Computed values

## cubic GeTiO3
vdW-DF-cx results
lowest Γ-point phonon frequency excluding acoustic modes (imaginary reported as negative): -220.2 cm-1